Computed values

crystal, symmetry, case, functional, minimum optical phonon frequency ω_min at the Γ point (imaginary modes negative) [cm^-1]
Sc3Al2N5, R-3m, "+3% biaxial strain in the (0001) plane, other dimensions held", CHGNet 0.3.0+D3(BJ) (machine-learned potential), -46.83